Simulation summary

crystal & symmetry & case & lab value & theory & result \\
\hline
orthorhombic Hf3Ru2CoAs3 & Amm2, no. 38 & +1.5% biaxial strain in the (001) plane & - & r²SCAN & density of states within about 0.2 eV of the Fermi level 0.398 states/eV per atom \\
C & R-3m & +2% biaxial strain in the (0001) plane & unstrained C (graphite, P63/mmc): density 2.26 g/cm³ (298 K) & rev-vdW-DF2 & lattice constant a 2.518 Å; lattice constant c 20.41 Å; density 2.137 g/cm³; mean distance to the nearest neighbour 1.454 Å; shortest distance from C to its first shell of neighbours 1.454 Å; longest distance from C to its first shell of neighbours 1.454 Å \\
orthorhombic GeSi2 & Imma, no. 74 & at 6 GPa & - & PET-OMat-S (machine-learned potential) & volume 20.0 Å³ per atom \\
monoclinic ordered Ga0.25Al0.75N & Cc, no. 9 & - & - & SevenNet-0 (machine-learned potential) & volume 10.9 Å³ per atom \\